{"formula": "gas-phase dissociative ionization e⁻ + InBr3(NCMe) → InBr2(NCMe)⁺ + Br + 2 e⁻", "case": "NCMe: acetonitrile", "xc": "CCSD(T)//ωB97X-D3(BJ)", "remark": "not checked against measurements", "thermochemical threshold energy at 0 K [eV]": 9.96}
{"formula": "C interstitial near the interface of SiO₂ on the (0001) and (000-1) faces of 4H-SiC, model 3", "case": "4.9 Å deep in amorphous SiO₂, counted from interface 1 (Si face (0001) of 4H-SiC), coordinated by 1 O and 1 Si at charge +2, by 1 O and 2 Si at charge -1", "xc": "r2SCAN", "remark": "one site in one model; shallow levels aren't counted; includes a wider rearrangement of the stack", "stable charge with the Fermi level at the VBM of 4H-SiC [e]": 0.00, "stable charge with the Fermi level at the CBM of 4H-SiC [e]": -1}